Ba$_{2}$SrCa$_{2}$Ge$_{2}$N$_{6}$ (C2/c), (11$\bar{1}$)-oriented surface by r2SCAN -> ionization potential 2.4 eV
CaSiTeO$_{6}$ (P2$_{1}$/c), (10$\bar{1}$)-oriented surface by r2SCAN -> ionization potential 7.1 eV
Ca3WO6 (P21/c), (010) surface by r2SCAN+U -> ionization potential 6.0 eV
Ga$_{2}$Se$_{5}$ (P2$_{1}$2$_{1}$2), (010)-oriented surface by r2SCAN -> ionization potential 5.7 eV